First-principles data

1. Au3Ag (space group P-6m2): DFT (LDA) (remark: doubtful: it includes the strain energy of another functional's geometry) heat of formation 0.01 eV/atom
2. Rb2Cu2ZrS4 (010) surface (space group C2/m), 7.6 Å thin film: hybrid DFT (HSE06) calculated minimum direct band gap 2.519 eV
3. Ca3Au8Sn3 (space group P-1), neutral Ca vacancy (next to 11 Au and 5 Sn), 28-atom cell, from the pure elements: hybrid DFT (HSE06) (remark: doubtful: it includes the strain energy of another functional's geometry) energy of formation 3.13 eV
4. U4N4ICl3 (space group I4mm): DFT-PBEsol net magnetization 0.67 μ_B/atom
5. MgAg2Zn (110) surface (space group Fm-3m), 11.3 Å thin film: WC electronic density of states near the Fermi level (within about 0.2 eV) 0.384 states/eV per atom
6. Sr2Pb4Te3Se3 (space group C2/m): BLYP (remark: doubtful: it includes the strain energy of another functional's geometry) heat of formation -0.98 eV/atom
7. HfSe2 (space group R-3m): r2SCAN+D3(BJ) incompressibility 34 GPa
8. Mg2FeGa3 (space group P63/mmc), (10-10) surface, 13.5 Å film: HSE03 (remark: doubtful) WF 3.75 eV
9. Rh3Pt (space group P4/mmm): DFT-PBEsol cell volume per atom 14.0 Å³/atom
10. SrRuPb2O6 (space group P21/c), (001) surface, 4.1 Å film: DFT (r2SCAN) electron affinity χ 4.14 eV
11. RbC3O3 (space group C2/m), neutral oxygen monovacancy (site 2 of 2), supercell of 28 atoms: BLYP total spin moment per cell 2 μB, largest single-site spin moment (m_max) 0.329 μB
12. HfCoSi2 (001) surface (space group Cmcm), 7.8 Å thin film: hybrid DFT (HSE06) calculated VBM–CBM gap 0.00 eV